Calculated properties

Task: estimate the TPSS result for GaAl2P2As (P3m1).
Answer: calculated Eg (direct) 1.753 eV

Task: estimate the LDA result for CaZrO2I2 (P4mm) (at 2 GPa).
Answer: calculated Eg (direct) 2.214 eV